{"formula": "Zr7In3N2", "sg": "Cmmm, #65", "case": "dilute-limit Sn incorporation", "xc": "DFT-r2SCAN", "solution energy of Sn relative to its pure element [eV]": -0.83, "enthalpy of solution of Sn at saturation [eV]": 0.39, "relaxation volume of the Sn solute [Å3]": -0.1}
{"formula": "Y3Rh5Ga2", "sg": "R-3m", "xc": "DFT-r2SCAN", "G-modulus [GPa]": 55, "Young's modulus E [GPa]": 146}
{"formula": "ZrTa2AlC2", "sg": "P63/mmc", "case": "(10-10) surface, slab: large", "xc": "RPBE", "fluorine adsorption energy calculated with the RPBE functional [eV]": -1.62}
{"formula": "SrCdGa3", "sg": "I-4m2", "xc": "r2SCAN+rVV10", "formation energy from the elements [eV per atom]": -0.4}
{"formula": "Li2GeN2", "sg": "I-42d", "case": "(301) surface", "xc": "DFT-r2SCAN", "surface energy per unit area [J m-2]": 1.4}
{"formula": "eta-trimanganese dinitride (001)", "xc": "RPBE", "hydrogen adsorption energy calculated with the RPBE functional [eV]": 0.41}
{"formula": "Au2Ga2Te3Se", "sg": "C2", "xc": "r2SCAN+rVV10", "crystal density [g/cm³]": 7.33, "ΔE vs. competing phases [meV/atom]": 81, "energy of cohesion [eV per atom]": 3.23}
{"formula": "Mg3MnNi8", "sg": "R3m, #160", "xc": "DFT-r2SCAN", "crystal density [g/cm³]": 6.55, "ΔE vs. competing phases [meV/atom]": 24, "energy of cohesion [eV per atom]": 3.96, "electronic density of states at the Fermi level N(EF) [per eV per atom]": 0.74}
{"formula": "brownmillerite Sr2In2O5", "xc": "DD-r2SCANH with spin-orbit coupling", "computed energy gap [eV]": 3.4}
{"formula": "Ba2ScPaO6", "sg": "Fm-3m", "xc": "DFT-r2SCAN", "B0 [GPa]": 139}
{"formula": "Er3CuAl3Si2 (10-10)", "sg": "P-62m, #189", "xc": "DFT (LDA)", "E_vac − EF [eV]": 3.3}
{"formula": "ordered Mg0.2Cd0.8Se", "sg": "P3m1, #156", "xc": "DFT-r2SCAN", "B0 [GPa]": 51}
{"formula": "strontium magnesium tungstate", "sg": "C2/m, #12", "xc": "DFT-r2SCAN", "computed energy gap [eV]": 3.4, "observed": "Sr2MgWO6 (I4/m): optical gap = 3.6 eV (onset of absorption, approximate)"}
{"formula": "lithium zirconium oxide", "sg": "C2/c, #15", "xc": "DFT-HSE06", "computed energy gap [eV]": 5.8}
{"formula": "MnGe2Se4", "sg": "C2/m", "case": "(10-1) surface", "xc": "r2SCAN+rVV10", "remark": "perhaps lowered by a distortion", "surface energy per unit area [J m-2]": 0.4}
{"formula": "Cu2NiSiO5", "sg": "C2/m", "case": "(100) surface", "xc": "r2SCAN+U", "surface energy per unit area [J m-2]": 1.0}